With r2SCAN, we obtain for interstitial Cl diffusion in dititanium nitride (P4$_{2}$/mnm) (at rest Cl takes a site of N and pushes that atom out) (remark: not checked against measurements; the lowest interstitial has a host atom off its site, which may take a high barrier to reach; in the undisturbed crystal it would dissolve less, bind to vacancies more strongly and perhaps move faster; reaching this path from the most stable site may cost more) a [001] migration barrier ΔE$_{mig}$ without zero-point vibrational energy (ZPVE) of 0.27 eV and a zero-point-corrected activation energy for migration in the [001] direction of 0.25 eV.

With r²SCAN+rVV10, we obtain for a 5-atom Mg cluster on Ru(0001) (lowest form found, unreacted with the surface) (remark: this method missed its lab check; the program warned about an electronic state) a binding energy per atom relative to isolated adatoms (positive = bound) of -0.12 eV, a dissociation energy for loss of one atom as an isolated adatom of -0.14 eV, a formation energy per atom relative to the bulk metal of -0.77 eV, an E$_{b}$/n relative to isolated gas-phase atoms (positive = bound) of 2.58 eV and an E$_{frag}$ (3 + 2 atoms, fragments adsorbed) of -0.20 eV.

With harmonic transition-state theory on r²SCAN+rVV10//rev-vdW-DF2, we obtain for CH$_{3}$CH$_{2}$CH$_{2}$* → CH$_{3}$CHCH$_{2}$* + H* on the Si-terminated Mo$_{5}$Si$_{3}$(110) surface (remark: the same calculation in rev-vdW-DF2 missed its lab check on barriers) a log10(k$_{f}$/s⁻¹) at 200 °C of 1.4, a log10(k$_{f}$/s⁻¹) at 300 °C of 3.3, a log10(k$_{f}$/s⁻¹) at 400 °C of 4.8 and a 300 °C reverse rate constant per site at unit coverages, log10(k/s⁻¹) of -0.7.

With HSE06-D3(BJ)//r²SCAN+rVV10, we obtain for the reaction O-H* + Ta(NtBu)(NEt2)3 → O-Ta(NtBu)(NEt2)2* + HNEt2 (first ligand exchange) on OH-terminated amorphous HfO$_{2}$ (6.7 OH/nm²) (1.19 nm² cell) (remark: not checked against measurements; one patch of a glass that a learned potential made) a reactant adsorption energy (negative if bound) of -1.89 eV and an E$_{rxn}$ at the most stable site found (separated products vs. separated reactants) of -2.27 eV.

With LAK on r²SCAN geometries, we obtain for a Ga atom (bonded to 4 O; 2.67 Å from the defect) at interstitial H (charge -1; as H on metal; nearest metals In at 1.9 Å, In at 2.0 Å, Ga at 2.7 Å, In at 3.2 Å and In at 3.2 Å) in amorphous In-Ga oxide (In:Ga = 3:1) (remark: such values missed their lab check; a learned potential made the glass; usually not the lowest form at this charge; includes a lasting rearrangement of the glass) a ⁷¹Ga QCC (C_Q) of 18.7 MHz.

With rev-vdW-DF2//r²SCAN+rVV10, we obtain for a rearranged form of fluorinated α-Al2O3(1-102), with terminal F and bridging F, after adsorbing 6.6 HF per nm² (1.22 nm² cell) (remark: a rebuilt layer, which a real surface needn't reach) a vacuum level offset between the modified and unmodified surfaces (modified minus unmodified), referenced to the bulk-like region of the slab of -0.50 eV.

With r2SCAN, we obtain for substitutional Ag on the Al site at the Σ3 (111)[1$\bar{1}$0] symmetric tilt grain boundary of CsCl-type RuAl (one solute atom per 0.62 nm²) (remark: not checked against measurements; the fracture surfaces are metastable) a change in Griffith work of interfacial separation per solute atom (Rice-Wang, negative if embrittling), solute at the energetically preferred site on either fracture surface of -0.91 eV, a ΔW$_{sep}$ (solute at its lowest-energy fracture-surface site) of -0.24 J/m² and a segregation energy at the free surface for the solute in its preferred site on either fracture surface, zero at a substitutional site in bulk RuAl (negative = segregates) of -2.24 eV.

Calculations on the reaction Ir(EtCp)(chd)* → Ir(cyclo[C(CHCH3)CHCHCHCH])(chd)* + H* on Ir(211) precovered with 1.6 (EtCp) per nm² (1.82 nm² cell, chd: 1,3-cyclohexadiene) with rev-vdW-DF2 (remark: this method missed its lab check on clean surfaces' barriers; an adsorbate's ring lies on the surface, and has nearly left its metal) yield an activation energy (E$_{a}$) relative to the adsorbed reactant state of 0.86 eV.

Calculations on an O atom (bonded to 3 Ga; 3.07 Å from the defect) at an O vacancy (charge +2; the missing O was bonded to 2 Ga and 1 Zn; nearest metals Ga at 1.6 Å, Ga at 2.4 Å, Zn at 2.8 Å, Ga at 3.4 Å and Ga at 3.6 Å) in amorphous GaZnO_x (Ga/Zn = 5/1) with LAK on r²SCAN geometries (remark: such values missed their lab check; a learned potential made the glass) yield an electric quadrupole coupling constant C_Q of the O-17 nucleus of 4.12 MHz.

Calculations on Ta replacing In (Ta$_\text{In}$) in indium gallium zinc oxide (R3m) (ordered model, charge +2, no free-carrier scattering, 1e20 defects/cm³, averaged over directions) with HSE06 (partly with r²SCAN force constants) + T-matrix and Boltzmann transport (remark: the same calculation in r2SCAN missed its lab check on dopants that give free carriers; the defect's scattering is probably a little low; the real, disordered material conducts heat much less well; probably a little high, from the phonon mesh) yield a Δ(1/κ) at 300 K of 11 m K/kW.

With rev-vdW-DF2, we obtain for HfHCp adsorbed on Hf/N-terminated HfN(100) a net adsorbate charge (Bader partitioning of the electron density) of -0.20 e, an adsorption-induced work function shift Δφ for a surface area of 1.03 nm² per adsorbate of 0.26 eV and a highest harmonic wavenumber of the adsorbate of 3151 cm-1.

With LAK on r²SCAN geometries, we obtain for an In atom (bonded to 6 O at 2.15 to 2.29 Å) in amorphous In-Ga-Zn oxide (In:Ga:Zn = 3:2:1) (defect-free, quenched sample 7) (remark: such values missed their lab check, which had only other elements; a learned potential made the glass) a ¹¹⁵In quadrupolar coupling constant C_Q of -68 MHz.

With r²SCAN with semicore states, we obtain for an O atom (bonded to 3 In and 1 Zn at 1.94 to 2.22 Å) in amorphous InZnO_x (In/Zn = 2/1) (defect-free, quenched sample 4) (remark: such values missed their lab check; a learned potential made the glass) an electric quadrupole coupling constant C_Q of the O-17 nucleus of -2.64 MHz.

With LAK on r²SCAN geometries, we obtain for hexagonal InN (P63mc) in which Te substitutes for 2.78% of the N (dopant concentration 8.9×10²⁰ cm⁻³) (periodic array of neutral dopants, at the undoped r2SCAN lattice, no spin-orbit coupling) (remark: not checked against measurements) a Fermi energy measured from the bottom of the conduction band in the dopant-free host with as many added electrons and a uniform neutralizing background of 1.523 eV.

With PBEsol ΔSCF on r²SCAN geometries, we obtain for Sc on Hf's site next to Sc on Hf's site in HfZrO4 (Pc) (polar orthorhombic phase, Hf and Zr in alternate (001) planes, charge 0, atom: Sc with 7 O at 2.10 to 2.37 Å, part of the defect) (remark: such values missed their lab check, which had only other elements) a Sc 2p XPS chemical shift vs. Sc on the Hf site (q = -1) of 0.19 eV.

Calculations on an O atom (bonded to 3 In and 1 Zn; 3.31 Å from the defect) at interstitial H (charge -1; as H on metal; nearest metals In at 1.9 Å, In at 2.0 Å, Zn at 2.8 Å, In at 2.9 Å and Zn at 3.1 Å) in amorphous InZnO_x (In/Zn = 1/2) with r2SCAN (remark: not checked against measurements; a learned potential made the glass; usually not the lowest form at this charge; without the cell's charged background, about 0.2 eV higher per unit of positive charge; with the core hole its sign may differ) yield an initial-state contribution to the O 1s binding energy shift from the average over O atoms in the defect-free film of 0.35 eV and an O 1s binding energy shift without final-state effects, relative to the same atom in the absence of the defect of 0.05 eV.

With LC-ωPBE-D3(BJ)/SMD//B3LYP-D4, we obtain for the aqueous oxidation of the Si-Si bond of SiH(OSiH3)(SiH3)-SiH3 (a cluster model of silicon's native oxide) by ClO⁻ (3 further explicit waters, etchant at 1 mol/L, one-step oxidation) (remark: this method missed its lab check) a relative Gibbs energy of the pre-reactive complex (25 °C, separated reactants as zero) of 34.3 kJ mol⁻¹, a Gibbs energy of the transition state relative to the separated reactants (2 Si-O bonds form, Si-Si breaks and O-Cl breaks, 25 °C) of 51.8 kJ/mol and a ΔG$_{PC}$ relative to isolated reactants (T = 25 °C) of -457.0 kJ mol⁻¹.

With HSE06, we obtain for Fe replacing Si (Fe$_\text{Si}$) in 4H-silicon carbide (on the hexagonal site of Si, net spin 5 μB at charge -1 and 4 μB at charge -2) an E(-1/-2) - E$_{VBM}$ of 2.85 eV and an E$_{CBM}$ - E(-1/-2) of 0.29 eV.

With r2SCAN, we obtain for an In atom (bonded to 4 O; to 5 O without the defect; 2.69 Å from the defect) at an O vacancy (charge 0; the missing O was bonded to 2 In and 1 Ga; nearest metals In at 1.6 Å, Ga at 1.8 Å, In at 2.7 Å, Ga at 3.0 Å and Ga at 3.3 Å) in amorphous InGaO_x (In/Ga = 1/2) (remark: not checked against measurements; a learned potential made the glass; with the core hole its sign may differ) an initial-state contribution to the In 1s binding energy shift from the average over In atoms in the defect-free film of 0.32 eV and an In 1s binding energy shift without final-state effects, relative to the same atom in the absence of the defect of 0.48 eV.

Calculations on the reaction Ge-S + HCl → Ge-Cl + H-S of one molecule with one Ge-S bond in glassy GeS$_{2}$ (mean over 3 typical bonds) with r²SCAN on r²SCAN+rVV10 geometries (remark: the same calculation in r2SCAN+rVV10 missed its lab check on reaction energies; a learned potential made the glass) yield an overall reaction energy from the free gas molecule and guest-free glass to the product (negative if downhill) of 0.29 eV.

With RPBE//r²SCAN+rVV10, we obtain for the reaction O-H* + O-Y(MeCp)2* → (O)2Y(MeCp)* + MeCpH (later ligand exchange; following O-H* + Y(MeCp)3 → O-Y(MeCp)2* + MeCpH; the grafted Y is bonded to one O and one OH of the surface) on a-SiO$_{2}$ at a surface coverage of 4.1 OH/nm² (1.45 nm² cell) (remark: r2SCAN+rVV10 missed its lab check on barriers; one patch of a glass that a learned potential made) an E$_{a}$ (largest rise from a local minimum to a saddle point) of 0.83 eV and a backward activation energy from the adsorbed product complex of 0.62 eV.

Calculations on one impact of a neutral 5 eV H atom on a-Si$_{3}$N$_{4}$ with F and NH after structural rearrangement (incident along the normal, on a line that passes 1.77 Å from H 0.7 Å above the top and 1.30 Å from N at the top, slab at 0 K, depths below the host's highest atom, negative above it) with r²SCAN molecular dynamics (remark: one trajectory, not a mean; a learned potential made the glass) yield a potential energy gain after 12.4 fs of 3.32 eV, a potential energy gain after 14.7 fs of 1.78 eV, a potential energy gain after 19.4 fs of 0.44 eV, a potential energy gain after 26 fs of 0.70 eV, a potential energy gain after 33.1 fs of 0.46 eV and a potential energy gain after 37.5 fs of 0.34 eV.

With ωB97M-V//ωB97X-D3(BJ), we obtain for the protolytic elimination of CH$_{4}$ from SiH(CH$_{3}$)$_{3}$ + CH$_{3}$CH$_{2}$OH to form SiH(CH$_{3}$)$_{2}$(OCH$_{2}$CH$_{3}$) in the gas phase a heat of reaction ΔH at 298 K of -106.9 kJ mol⁻¹, a reaction Gibbs energy Δ$_{r}$G at 100 °C and 1 bar of -100.9 kJ mol⁻¹, a reaction Gibbs energy Δ$_{r}$G at 200 °C and 1 bar of -98.4 kJ mol⁻¹, a reaction Gibbs energy Δ$_{r}$G at 300 °C and 1 bar of -95.6 kJ mol⁻¹ and a reaction Gibbs energy Δ$_{r}$G at 400 °C and 1 bar of -92.7 kJ mol⁻¹.

With HSE06, we obtain for an O vacancy with added N near the interface of amorphous Hf0.5Zr0.5O2 on amorphous SiO2 (1.2 Å into the amorphous Hf0.5Zr0.5O2 from interface 1) (remark: one site in one model; a nearby site is lower; a lower state of another sort isn't counted; a lower structure may be missing; not checked against measurements) an E$_{b}$(N) at E$_{F}$ = midgap of a-Hf$_{0.5}$Zr$_{0.5}$O$_{2}$ (vs. free N atom, E$_{b}$ > 0 means bound) of 4.01 eV.